Simulation summary

Compound	Space group	Case	Functional	Remark	Result
corundum (aluminum(III) oxide)	-	defect pair of O-site Cl and Al-site Mg (Cl_{O}–Mg_{Al}), charge 0, atom: Mg with 5 O at 1.87 to 2.21 Å and 1 Cl at 2.29 Å, part of the defect	HSE06 ΔSCF on r2SCAN geometries	such values missed their lab check, which had only other elements; the frozen core may make Mg's shifts 10 to 20% too large	Mg 2p BE shift referenced to the magnesium-on-aluminum defect with charge -1 0.76 eV
a-InGaZnO (In:Ga:Zn = 5:1:6)	-	Ga atom (bonded to 5 O; 3.68 Å from the defect) at an O vacancy holding one H (charge +1; as H on metal; the missing O was bonded to 2 In and 2 Zn; nearest metals Zn at 2.0 Å, In at 2.1 Å, In at 2.1 Å, Ga at 3.7 Å and Ga at 3.7 Å)	r2SCAN	such values missed their lab check; a learned potential made the glass; includes a lasting rearrangement of the glass	⁷¹Ga C_Q 10.5 MHz; quadrupole asymmetry parameter η 0.54
silicon adatom on free-standing single-layer 1T-SnS2	-	-	HSE06	depends on the cell's size; the same atoms are lower as another defect; not checked against measurements	binding energy of the free neutral atom to the sheet (positive if bound) 2.61 eV
Ni45Al30O25 with an amorphous structure	-	melt-quenched, ferromagnetic initial moments, static lattice	PBEsol + Kubo-Greenwood	this method missed its lab check on glasses; its elements have begun to separate, so it may depend on the cell's size; a learned potential made the glass	ρ_0 of the parallel-spin channel alone, relative to the starting moments 430 μΩ-cm; residual resistivity of the spin channel antiparallel to the starting moments 480 μΩ-cm
bare w-ZnO(10-10)	-	surface Zn atom (bonded to 3 O, and to Cl of the adsorbate; 0.2 Å below the adsorbate-free surface's top heavy atom; one of 2 alike) beside reacted BCl3 (split into BCl2 (on O and Zn) and Cl (on Zn)), surface coverage 0.75 nm⁻²	r2SCAN+rVV10	other products may be lower	shortest Zn-O bond distance 1.85 Å; largest bonded Zn–O distance 1.96 Å; Zn–Cl(ads) bond length 2.53 Å
anatase TiO2 (I41/amd) containing 9.1×10²⁰ cm⁻³ substitutional Si on Ti sites (3.12% site fraction)	-	without spin-orbit coupling, periodic arrangement of neutral dopant atoms, undoped bulk r2SCAN cell dimensions	r2SCAN	the same calculation in HSE06 missed its lab check; other states lie between the host-like edges	theoretical change in the gap between the host-like VBM and CBM on doping 0.017 eV
slab model of the monoclinic HfO2 (001) surface (P21/c, free-standing, 6 cation layers)	-	2×1 cell, bare, 1 La on Hf sites and 1 F on O sites per 53 Å² cell, dopants in the middle layers	r2SCAN+rVV10	not checked against measurements	mean La ECoN 6.8; average bond length d_avg at the La site 2.346 Å; average atoms-in-molecules (AIM) charge on lanthanum 2.17 e; mean cation CN of F 3; average bond length d_avg at the F site 2.220 Å; average atoms-in-molecules (AIM) charge on fluorine -0.79 e
cubic scandium sesquioxide	-	defect pair of Sc-site Zr and an O vacancy defect (Zr_{Sc}–Vac_{O}), charge +1, on the Sc site with 6 O at 2.08 to 2.16 Å, atom: Sc with 5 O at 2.06 to 2.14 Å, 2.1 Å from the defect	r2SCAN	-	Sc Bader charge q (ground state) 1.94 e; defect-induced change in the Bader charge on scandium -0.13 e
a shorted capacitor of polar (Pca21) Hf0.5Zr0.5O2 (111) between Ir(111) electrodes	-	6 cation planes thick, ordered alloy, fcc Ir strained to fit the film, abrupt single-domain model, polarization counted from cubic fluorite, with 1/2 O added for each outermost cation at its top interface, at the bottom electrode	RPBE on r2SCAN+rVV10 geometries	the same calculation in r2SCAN+rVV10 missed its lab check; includes any change in the interface's bonding	change in the interfacial barrier E_C − E_F on ferroelectric switching (P away from minus toward the electrode) -0.11 eV
β-phase Si3N4 (0001) surface with areal densities of 6.0 NH2/nm² and 6.0 NH/nm²	-	band of the antisymmetric C-H stretch of CH3 bonded to N (the lower in wavenumber of 2 such; 2 modes per cell) at the reacting site after the step N-H* + Mo(NtBu)2(NMe2)2 → N-Mo(NtBu)2(NMe2)* + HNMe2, cell area 1.5 nm²	PBEsol	not checked against measurements; the product may have lower forms; rough, from few k-points	absolute IR intensity A per cell (E ∥ surface, both directions summed) 110 km/mol
rutile TiO2, clean (110) surface	-	ordered monolayer of the sulfonic acid C8H18O3S (R-SO3H → RSO3* + H*, R = octyl, H* on a surface anion), 2-molecule cell, 3.49 molecules/nm²	rev-vdW-DF2	this kind of calculation missed its lab check; sensitive to the slab's thickness	monolayer thickness (top atom of the uncoated surface to top atom of the molecules, excluding H) 8.6 Å
pristine Mo(110) slab	-	band of the antisymmetric deformation of CH3 bonded to Mo and Si (the higher in wavenumber of 2 such; 2 modes per cell) at the reacting site after the step SiHMe3 → SiMe3* + H*, cell area 1.1 nm²	r2SCAN+rVV10	such values missed their lab check in r2SCAN+rVV10; the product may have lower forms	minimum harmonic wavenumber among the band's modes 1449 cm^-1; position of the band's highest-lying mode in the harmonic approximation 1456 cm^-1
Si(100)-(2×1), with one H on each dimer atom	-	band of the bend of SiH bonded to three Si (8 modes per cell) at the reacting site before the step Si-H* + RuCp2 → Si-Ru(C5H5)* + CpH, 1.2 nm² cell	r2SCAN+rVV10	not checked against measurements	infrared band strength per cell for out-of-plane polarisation 0.9 km/mol
P on Si's site with added H near the interface of HfO2/SiO2 on Si(001)	-	top interface SiO2/Si(001), no. 1, 3.1 Å on the Si side	HSE06	one site in one model; the passivant doesn't stay bonded at the defect; not checked against measurements	binding energy E_b with respect to a free H atom (E_F at the Si VBM, E_b > 0 if bound) 1.09 eV; binding energy relative to an isolated H atom with the Fermi level at Si midgap (positive = bound) 1.36 eV; energy gained on binding a free hydrogen atom when the Fermi level lies at the conduction band minimum of silicon 1.92 eV
baddeleyite (zirconium(IV) oxide)	-	defect pair of Zr-site Mg and Zr-site Nb (Mg_{Zr}–Nb_{Zr}), charge -2, spin 1/2, about C1 symmetry, nucleus: Zr with 7 O at 2.06 to 2.28 Å, 3.44 Å from the atom with the most spin	DD-PBE0 on HSE06 geometries	-	Voronoi atomic spin population ρ 0.008 electrons
OsAl	Pm-3m, no. 221	vacancy-mediated migration of Ir, substitutional on the Al site, paired with V_Al	optB86b-vdW on r2SCAN geometries	the same calculation in r2SCAN missed its lab check; an upper bound	extrinsic diffusion activation energy (fixed vacancy concentration) 3.22 eV
amorphous In-Zn-O with In:Zn = 2:1	-	In atom (bonded to 5 O; to 6 O without the defect; 2.73 Å from the defect) at an O vacancy holding two H (charge +2; as one H on metal and a hydroxyl; the missing O was bonded to 4 In; nearest metals In at 2.1 Å, In at 2.3 Å, In at 2.3 Å, In at 2.7 Å and Zn at 3.7 Å)	HSE06 on r2SCAN geometries	such values missed their lab check, which had only other elements; a learned potential made the glass	¹¹⁵In quadrupolar coupling constant C_Q -126 MHz
individual Ag adatom at the Rh(111) B-step with triangular microfacets	-	-	transition-state theory on r2SCAN+rVV10 with PBEsol's prefactor	this method missed its lab check on barriers; the slab's magnetism may be an artefact	rate constant k(25 °C) per path for hops along the step's lower edge 150000 s⁻¹; rate constant k(100 °C) per path for hops along the step's lower edge 3.9e+06 s⁻¹; rate constant k(250 °C) per path for hops along the step's lower edge 1.7e+08 s⁻¹; rate constant k(400 °C) per path for hops along the step's lower edge 1.3e+09 s⁻¹
F-43m phase of GaSb with S-for-Sb substitution at 6.25% of the Sb positions (doping level 1.1×10²¹ cm⁻³)	-	neutral dopants in a periodic supercell, lattice constants fixed at the undoped r2SCAN+rVV10 values, without SOC	HSE06 on r2SCAN geometries	not checked against measurements; the sampled k-points may miss some valleys	Fermi energy measured from the bottom of the conduction band in the dopant-free host with as many added electrons and a uniform neutralizing background 0.612 eV
polar orthorhombic (Pca21) ZrO2 with Ho on 6.25% of the cation sites and compensating vacancies on 1.56% of the O sites	-	stress-free, one quasi-random Zr30Ho2O63 cell, uniform polarization reversal through the tetragonal structure	PBEsol	the same calculation in r2SCAN+rVV10 missed its lab check; real films switch at far lower fields	forward-switching intrinsic E_c, from the steepest gradient of the energy–polarization path 7.5 MV/cm; intrinsic coercive field from the maximum slope of the switching path, backward 5.9 MV/cm
the first intermediate in the aqueous cleavage of the Hf-O bond of Hf(OH)3-OHf(OH)3 (a cluster model of HfO2) by H3PO4	-	1 further explicit water, etchant at 1 mol/L, a path on which the metal first binds the new group; at this point: with the bond whole and a new group other than water on the metal	B3LYP-D4/C-PCM	-	Hf–O distance to the leaving group 1.976 Å
HfSSe (Se-Hf-S from the bottom) on HfSe2 bilayer in AbC AbC stacking	-	stacking notation starts at the bottom, capitals mark anions, common in-plane lattice imposed on the layers	optB86b-vdW	not checked against measurements; sensitive to the choice of valence shells	d_int (distance between the layers' facing atomic planes) 3.025 Å
nickel monoaluminide (NiAl)	Pm-3m, no. 221	kink in a step parallel to the [1-11] direction on the (110) facet, non-reconstructed vicinal (10 7 -2), kinks 11.6 Å apart, terraces 8.5 Å wide, Al-poor kink (ΔN_Al = −0.5 vs. crystal plus terraces), averaged over Ni sites with CN = 12 (cutoff 2.98 Å)	PBEsol	-	outward displacement from the bulk position normal to the vicinal surface 0.03 Å; average bond length change relative to bulk 0.0 %; centre of gravity of the occupied d states referenced to the Fermi energy -2.15 eV
2H-aluminium nitride	-	defect pair of Al-site Ca and an Al vacancy defect (Ca_{Al}–Vac_{Al}), total magnetic moment 2 μB for q = -2 and 1 μB for q = -3, metastable configuration at q = -2	HISS	the pair isn't bound at some charges	mass-weighted atomic displacement between the relaxed -2 and -3 charge states 1.31 amu^½ Å; maximum displacement of any atom between the q = -2 and q = -3 geometries 0.12 Å
Al2O3 on (0001)-oriented GaN	-	O atom (bonded to 3 Al at 1.73 to 1.86 Å; 3.0 Å from the defect's centre; 2.9 Å into the amorphous Al2O3 from the interface at the Ga face (0001) of GaN) at an O vacancy with added H (charge +1; 0.7 Å into the amorphous Al2O3 from the interface at the Ga face (0001) of GaN) in a stack	HSE06	one small model of the interface; the glass has partly ordered	IAO partial charge on O in the ground state -0.91 e
additional N atom in a-Ta50Si20N30	-	in one cell, at the highest saddle of the easiest endless path, with nearby atoms Si 1.69, Ta 1.98, Ta 2.05 Å away	r2SCAN	a learned potential made the glass	ω_im of N in the fixed host, lowest of three modes 81 cm^-1; rigid-host ν_vib(N) for the middle of the three modes 457 cm^-1; ν_max of the three N modes (host fixed) 841 cm^-1
gas-phase protolysis MgCp2 + N2H4 → Mg(NH2NH)Cp + CpH	-	-	transition-state theory with Eckart tunneling on PW6B95-D3(BJ)//ωB97X-D3(BJ)	the same calculation in ωB97M-V missed its lab check on rates	log10 k at 100 °C (high-pressure limit, k in cm³ molecule⁻¹ s⁻¹) -23.9; log10 k at 200 °C (high-pressure limit, k in cm³ molecule⁻¹ s⁻¹) -21.7; log10 k at 300 °C (high-pressure limit, k in cm³ molecule⁻¹ s⁻¹) -20.2; log10 k at 400 °C (high-pressure limit, k in cm³ molecule⁻¹ s⁻¹) -19.1
CH3F adsorbed on the TiSi2 (131) facet terminated by silicon and titanium (C54 structure, a axis shortest, c axis longest)	-	-	detailed balance with unit sticking on rev-vdW-DF2	this method missed its lab check on binding energies	desorption rate constant at 200 °C, log10(k/s⁻¹) 7.3; desorption rate constant at 300 °C, log10(k/s⁻¹) 8.5; desorption rate constant at 400 °C, log10(k/s⁻¹) 9.4
zinc-blende gallium monoarsenide	F-43m, no. 216	Ga-site Pt (Pt_{Ga}), charge 0, spin 3/2, about Td symmetry, nucleus: Ga with 4 As at 2.45 to 2.46 Å, 3.99 Å from the atom with the most spin, mean of 12 alike	PBEsol on HSE06 geometries	the ground state is unsure	Voronoi atomic spin population ρ 0.029 electrons
amorphous In-Ga-Zn oxide (In:Ga:Zn = 10:1:1)	-	H atom (neighbours In at 1.86 Å (which has 4 O), In at 1.94 Å (4 O); nearest O at 2.80 and 2.86 Å) at an O vacancy holding one H (charge -1; as H on metal; the missing O was bonded to 4 In; nearest metals In at 2.0 Å, In at 2.4 Å, Zn at 2.6 Å, In at 2.8 Å and In at 2.8 Å)	LAK on r2SCAN geometries	such values missed their lab check, which had only other elements; a learned potential made the glass; it may ionize in a larger cell; metals trap two of the electrons, and in HSE06 such forms are almost never as stable as charge +1; includes a lasting rearrangement of the glass	quadrupolar coupling C_Q(²H) 0.069 MHz; quadrupole asymmetry parameter η 0.12
Ti2AlC	P63/mmc, no. 194	vacancy-mediated migration of Re, substitutional on the Al site, paired with V_Al	RPBE on r2SCAN geometries	the same calculation in r2SCAN missed its lab check	extrinsic diffusion activation energy (fixed vacancy concentration) 0.56 eV
orthorhombic lead(II) zirconate	-	interstitial Ru (Ru_{i}), Δμ_i = 0 for all elements, relative to the elemental phases	HSE06	a lower state may be missing; a hybrid suits this metal reservoir poorly; not checked against measurements	formation energy at the VBM for charge state 0 2.75 eV; formation energy at the VBM for charge state -2 9.29 eV; formation energy at the VBM for charge state -4 16.69 eV